Computed values

## rhombohedral AgBiPI(11-20) surface (R3m, No. 160), 8.1 Å thick
PBE results
calculated lowest direct band-gap energy E<sub>dir</sub>: 1.045 eV

## tetragonal PtGa<sub>2</sub> (I4/mmm, No. 139), germanium dopant on a gallium site (Ge<sub>Ga</sub>), biaxial ε<sub>∥</sub> = -0.8% on (001), doping level 1/16
PBE results
substitution energy: 0.38 eV

## hexagonal Ni<sub>2</sub>SeS(11-20) surface (P-6m2, No. 187), 3.6 Å thick
PBE results
work function: 4.84 eV

## Sb2Se3 (Pnma)
MACE-MPA-0+D3(BJ) (machine-learned potential) results
E<sub>form</sub>: -0.29 eV per atom
experimental value: formation enthalpy = -30.5 kcal/mol (298 K, high-temperature calorimetry)

## hexagonal In<sub>3</sub>Sr(0001) surface (P6<sub>3</sub>/mmc, No. 194), 10.0 Å thick
PBE results
work function: 3.11 eV

## rocksalt indium(III) arsenide(001) surface (Fm-3m, No. 225), 11.3 Å thick
PW91 results
near-Fermi-level density of states (DOS, window half-width ≈ 0.2 eV): 0.545 states/eV per atom

## SiGe (Imm2), neutral Si vacancy, under -1% of biaxial strain in the (001) plane ({100} on the underlying tetragonal axes), 32-atom cell, Si-rich
PBEsol results
ΔE<sub>f</sub>: 2.27 eV

## InGa4As5 (R3m), (11-20) surface, 6.2 Å film
PBE results
average distance from each atom to its closest neighbor: 2.497 Å
slab thickness d between the centres of the outermost atoms: 4.934 Å
separation of the closest pair of atoms: 2.461 Å

## monoclinic MgC<sub>4</sub>H<sub>4</sub>O<sub>4</sub> (C2, No. 5), neutral hydrogen self-interstitial (H<sub>i</sub>), 26 atoms per supercell
PBE results
net spin magnetic moment per cell: 1 Bohr magnetons
maximum spin magnetic moment on a single atom: 0.234 Bohr magnetons

## cubic Laves phase yttrium dialuminide, neutral vacancy on the aluminum sublattice (V<sub>Al</sub>), Al-rich case, periodic cell with 24 atoms
WC results
remark: doubtful: it includes the strain energy of another functional's geometry
ΔE<sub>f</sub>: 2.21 eV

## tetragonal RuNi (P4/mmm, No. 123)
SevenNet-0 (machine-learned potential) results
cell volume per atom: 12.5 Å^3/atom

## tetragonal SrCu<sub>2</sub>Sb<sub>2</sub>(100) surface (P4/nmm, No. 129), 9.0 Å thick
PBEsol results
near-Fermi-level density of states (DOS, window half-width ≈ 0.2 eV): 0.413 states/eV per atom

## CdI2-type magnesium iodide, 2D sheet, 3L
HSE06@PBE results
ionization potential (IP): 6.97 eV

## CoNi2Ge6 (Immm)
MACE-MPA-0 (machine-learned potential) results
Voigt–Reuss–Hill shear modulus: 38.80 GPa
E<sub>VRH</sub>: 105.1 GPa
highest Gamma-point phonon wavenumber of the calculated cell: 219.3 1/cm
Hill-averaged Poisson ratio: 0.354
v<sub>L</sub> (polycrystal): 4.886 km/s
speed of sound (shear waves, polycrystal): 2.324 km/s

## MoNiSi (F-43m), (110) surface, 4.0 Å film
PBE results
average distance from each atom to its closest neighbor: 2.353 Å
slab thickness d between the centres of the outermost atoms: 2.158 Å
separation of the closest pair of atoms: 2.326 Å

## orthorhombic In<sub>6</sub>P<sub>5</sub>As (C222, No. 21), zinc dopant on an indium site (Zn<sub>In</sub>) (next to 1 As and 3 P), 1 of 12 replaced
PBE results
substitution energy: 0.61 eV

## SnSiO4 (Cmmm), neutral Sn vacancy, under +2% of biaxial strain in the (001) plane ({001} on the underlying tetragonal axes), 24-atom cell, from the pure elements
PBEsol results
remark: doubtful
ΔE<sub>f</sub>: 9.34 eV

## 4Hc-tantalum diselenide (P6<sub>3</sub>mc, No. 186), chlorine dopant on a selenium site (Cl<sub>Se</sub>) (site 2 of 4), 1 of 24 replaced
PBE+D3(BJ) results
remark: doubtful
near-Fermi-level density of states (DOS, window half-width ≈ 0.4 eV): 0.628 states/eV per atom

## trigonal Cd<sub>3</sub>Se<sub>2</sub>Te(11-20) surface (P3m1, No. 156), 6.6 Å thick
PBE results
electron affinity: 3.91 eV

## monoclinic Bi<sub>3</sub>SbTe<sub>6</sub> (Cm, No. 8), neutral vacancy on the bismuth sublattice (V<sub>Bi</sub>) (site 1 of 3), 30 atoms per supercell
LDA results
calculated width of the largest electronic gap close to E<sub>F</sub>: 0.244 eV
calculated energy of the lowest unoccupied state relative to the highest occupied state: 0.000 eV

## monoclinic B<sub>2</sub>PN (Cm, No. 8)
LDA results
bulk modulus: 239 GPa

## Ga2SeS, sheet
HSE06@PBE results
remark: doubtful
ionization potential (IP): 6.25 eV

## trigonal YNiAl (P31m, No. 157), lithium dopant on a nickel site (Li<sub>Ni</sub>) (9-fold site), 1 of 9 replaced
rSCAN results
remark: doubtful: it includes the strain energy of another functional's geometry
substitution energy: 1.21 eV

## AlNaCs2Cl6 (No. 225), neutral Cs vacancy, 30-atom simulation cell
PBEsol results
remark: doubtful: the moment doesn't fit the electron count, so bands are partly filled on this k-mesh
net spin magnetic moment per cell: 0.634 Bohr magnetons
maximum spin magnetic moment on a single atom: 0.073 Bohr magnetons